Calculated properties

mBJ predicts that LiI in Fm-3m has a directional harmonic mean hole mass ⟨1/mh*⟩⁻¹ of 0.789 m_0. PBEsol predicts that hexagonal lanthanum oxide in P-3m1 (-1.2% [0001] uniaxial strain) (remark: doubtful) has a directional harmonic mean hole mass ⟨1/mh*⟩⁻¹ of 1.798 m_0. PBEsol predicts that zinc silicon nitride in R-3m ((0001) biaxial strain, ε = +0.8%) has a directional harmonic mean hole mass ⟨1/mh*⟩⁻¹ of 0.671 m_0, a G_VRH of 122.2 GPa, an E_VRH of 313.3 GPa, a C11 of 515.1 GPa and a C12 of 125.4 GPa. r2SCAN gives SrCAs2 in R-3m a directional harmonic mean hole mass ⟨1/mh*⟩⁻¹ of 0.256 m_0.